DFT results

Task: estimate the PET-MAD-S 1.6 (machine-learned potential) result for ScZr3Si4 (space group Imm2) (remark: without LO-TO splitting).
Answer: ω_max(Γ) 394 cm⁻¹

Task: estimate the PET-OMat-S+D3(BJ) (machine-learned potential) result for MgCd2Zn2Te5 (space group R3m) (remark: without LO-TO splitting).
Answer: ω_max(Γ) 278 cm⁻¹

Q: What does DFT (PBEsol) give for AlIn₄As₂Sb₃ (space group No. 8) (remark: without LO-TO splitting)?
A: The ω_max(Γ) is 330 cm⁻¹.

Task: estimate the SevenNet-0 (machine-learned potential) result for Nb₅CN₄ (space group No. 87) (remark: without LO-TO splitting).
Answer: ω_max(Γ) 674 cm⁻¹